Compound	Symmetry	Case	Theory	Remark	Result
orthorhombic RbAuSe	Cmcm, No. 63	-	r2SCAN	-	maximum phonon frequency at Γ (simulation cell) 229.6 cm-1
CsRb2InBr3Cl	Pm	-	PET-OMat-S (machine-learned potential)	-	maximum phonon frequency at Γ (simulation cell) 125.7 cm-1; excess enthalpy over a mechanical mixture of P2/m CsRb$_{2}$InBr$_{4}$ and P2/m CsRb$_{2}$InCl$_{4}$ 4.175 meV atom⁻¹
triclinic SbTeS	P$\bar{1}$, No. 2	-	PET-OMAD-S+D3(BJ) (machine-learned potential)	-	maximum phonon frequency at Γ (simulation cell) 312.0 cm-1
orthorhombic Ca$_{2}$VO$_{3}$	Immm, No. 71	-1.6% uniaxial strain along [010]	PET-OMat-S (machine-learned potential)	-	maximum phonon frequency at Γ (simulation cell) 490.5 cm-1; E$_{strained}$ − E$_{unstrained}$ 2.404 meV atom⁻¹; uniaxial stress σ (positive in tension) -3.834 GPa
Zn4SSe2Te	Pmm2	-	r2SCAN+D3(BJ)-ATM	-	maximum phonon frequency at Γ (simulation cell) 305.4 cm-1
monoclinic Ag$_{4}$Ge$_{2}$TeS$_{5}$	Cm, No. 8	-	PBEsol	-	maximum phonon frequency at Γ (simulation cell) 400.0 cm-1; excess enthalpy over a mechanical mixture of Cmc21 Ag$_{2}$GeS$_{3}$ and Cmc21 Ag$_{2}$GeTe$_{3}$ 13.03 meV atom⁻¹
CsLiTeBr4Cl2	C2	-	r2SCAN	-	maximum phonon frequency at Γ (simulation cell) 273.6 cm-1; excess enthalpy over a mechanical mixture of P312 CsLiTeCl$_{6}$ and P312 CsLiTeBr$_{6}$ -1.580 meV atom⁻¹
Zn2Hg2Se2STe	Pm	-	LDA	-	maximum phonon frequency at Γ (simulation cell) 265.2 cm-1
Hf3SeS4Te	P1	-	HSE06+D3	-	maximum phonon frequency at Γ (simulation cell) 320.6 cm-1; excess enthalpy over a mechanical mixture of R3 Hf$_{3}$Se$_{5}$Te and R3 Hf$_{3}$S$_{5}$Te -0.086 meV atom⁻¹
NiGa2S4	C2/m	-4.5% uniaxial strain along [010], other dimensions held	r2SCAN+rVV10	-	maximum phonon frequency at Γ (simulation cell) 461.9 cm-1; largest local spin magnetic moment μ$_{spin}$ 1.382 Bohr magnetons; E$_{strained}$ − E$_{unstrained}$ 18.00 meV atom⁻¹; uniaxial stress σ (positive in tension) -6.874 GPa
tetragonal CrCo$_{2}$Ga	I4/mmm, No. 139	-	SevenNet-0 (machine-learned potential)	-	maximum phonon frequency at Γ (simulation cell) 216.7 cm-1
monoclinic Mg$_{3}$ZnO$_{2}$S$_{2}$	C2, No. 5	-	HSE06	-	maximum phonon frequency at Γ (simulation cell) 512.5 cm-1; excess enthalpy over a mechanical mixture of I$\bar{4}$2d Zn$_{2}$OS and I$\bar{4}$2d Mg$_{2}$OS -2.795 meV atom⁻¹
monoclinic RbSnInBr$_{2}$Cl$_{4}$	C2, No. 5	-	HISS	-	maximum phonon frequency at Γ (simulation cell) 245.8 cm-1
rhombohedral CdGeO$_{3}$	R$\bar{3}$c, No. 167	-	WC	-	maximum phonon frequency at Γ (simulation cell) 713.5 cm-1
rhombohedral CuAl$_{4}$GaO$_{8}$	R3m, No. 160	-	r2SCAN	-	maximum phonon frequency at Γ (simulation cell) 800.9 cm-1; excess enthalpy over a mechanical mixture of F$\bar{4}$3m CuGa$_{5}$O$_{8}$ and F$\bar{4}$3m CuAl$_{5}$O$_{8}$ 14.66 meV atom⁻¹
monoclinic CsRbLiBi	P2$_{1}$/m, No. 11	-	r2SCAN	-	maximum phonon frequency at Γ (simulation cell) 414.9 cm-1
Rb2LuGaBr5Cl	P1	-	HSE06	-	maximum phonon frequency at Γ (simulation cell) 231.8 cm-1
orthorhombic PInO$_{3}$	Cmc2$_{1}$, No. 36	-	r2SCAN	-	maximum phonon frequency at Γ (simulation cell) 1064 cm-1
SnSiS2Te2	P21	-	r2SCAN+D3(BJ)	-	maximum phonon frequency at Γ (simulation cell) 525.8 cm-1; excess enthalpy over a mechanical mixture of P21/c SiSTe and P21/c SnSTe -0.275 meV atom⁻¹
Cu2SiSe3	Imm2	-	PBEsol	-	maximum phonon frequency at Γ (simulation cell) 420.9 cm-1
monoclinic In$_{5}$Cl$_{2}$Br$_{3}$	C2/m, No. 12	-	r2SCAN	-	maximum phonon frequency at Γ (simulation cell) 118.9 cm-1
cubic Sr$_{2}$FeTaO$_{6}$	Fm$\bar{3}$m, No. 225	-	CHGNet 0.3.0 (machine-learned potential)	not the ground state	maximum phonon frequency at Γ (simulation cell) 872.8 cm-1
BaAgO2	C2/m	on the lattice of SrAgO2	PBEsol	-	maximum phonon frequency at Γ (simulation cell) 617.8 cm-1
VMo3Cu4Al4	I4mm	-	PET-MAD-S 1.6 (machine-learned potential)	-	maximum phonon frequency at Γ (simulation cell) 318.0 cm-1; excess enthalpy over a mechanical mixture of P4/nmm VCuAl and P4/nmm MoCuAl -3.428 meV atom⁻¹